Computed values

At the r²SCAN level, an O atom (bonded to 1 In, 1 Ga and 1 Zn; 3.12 Å from the defect) at an O vacancy (charge 0; the missing O was bonded to 3 In; nearest metals In at 1.9 Å, In at 2.0 Å, In at 2.1 Å, Zn at 2.9 Å and Ga at 3.4 Å) in amorphous phase of InGaZnO4 (3 K/ps quench) (remark: such values missed their lab check; a learned potential made the glass) shows a C_Q(¹⁷O) of 4.66 MHz and an asymmetry parameter of the nuclear quadrupole interaction of 0.45.